Calculated properties

HSE06 run on A-lanthana, missing lanthanum atom, charge 0, spin 1/2, about C1 symmetry, nucleus: La with 8 O at 2.32 to 2.91 Å, 2.84 Å from the atom with the most spin (remark: a lower, rearranged state exists; the state is in doubt; the isotropic part lacks core polarization) finished: isotropic part of the ¹³⁹La hyperfine tensor = -16.5 MHz, anisotropic HF constant b of ¹³⁹La (defined by A∥ = a + 2b) = -2.70 MHz